Calculated properties

AlBiSe8Ta2 [No. 3] was studied in PBE+D3(BJ), where its average Al-site bond length (6 nearest neighbors) equals 2.605 Å.

Al2C5Ta3 [No. 12] was studied in r²SCAN, where its average Al-site bond length (6 nearest neighbors) equals 2.186 Å.

Within LDA, Al2NbSe8Ta [No. 12] is found to have an average Al-site bond length (6 nearest neighbors) of 2.520 Å.

Sc4AlN5 [C2/m] was studied in PBE, where its average Al-site bond length (6 nearest neighbors) equals 2.159 Å.

Within PBE, AlN8Sc6Y [No. 12] is found to have an average Al-site bond length (6 nearest neighbors) of 2.194 Å.

AlGa2InO6 [No. 8] was studied in PBE, where its average Al-site bond length (6 nearest neighbors) equals 1.983 Å.

Al4GeHfO14Si2 [No. 8] was studied in r²SCAN, where its average Al-site bond length (6 nearest neighbors) equals 2.048 Å.

Within PBEsol, AlGa3O6 [No. 8] is found to have an average Al-site bond length (6 nearest neighbors) of 1.941 Å.